Calculated properties

- perovskite KNiF3 (space group Pm-3m), Ba substituting for K, 25% Ba: DFT (PBEsol) maximum atom-resolved spin moment 1.543 μ_B
- In₂AlP₂Sb (space group P3m1), Se-on-P substitution (Se(P)) (next to 1 Al and 3 In), 1 in every 8 substituted: DFT (PBEsol) ΔE_sub 0.19 eV
- FeNiB (space group Ima2), (010) surface, 7.5 Å film: DFT (PBEsol) WF 4.05 eV
- Cu₂NF (space group P4̄m2), C-on-N substitution (C(N)), with 12.5% carbon: DFT (PBE) a 2.925 angstrom, unit cell dimension c 5.633 angstrom, average distance from the dopant site to its 4 nearest neighbors 1.895 angstrom, relative variation of the volume per atom -0.294 %
- K, (110) thin film, ≈11 Å thick, K → Mg substitution at the outermost K sites: DFT (PBE) WF 3.14 eV
- TiVSi₄(110) slab (space group F222), 6.1 Å thick film: DFT (PBE) surface formation energy 2.35 J m-2
- Ca₆As₂Cl₃Br₃ (space group P4̄m2), I-on-Cl substitution (I(Cl)) (site 2 of 2), 1 in every 6 substituted: DFT (PBEsol) theoretical largest gap near E_F 1.480 eV, theoretical ε(lowest unoccupied) − ε(highest occupied) 1.480 eV
- O3-NaCoO₂(112̄0) slab (space group R3̄m), 8.8 Å thick film: revPBE (remark: doubtful: it includes the strain energy of another functional's geometry) surface formation energy 1.44 J m-2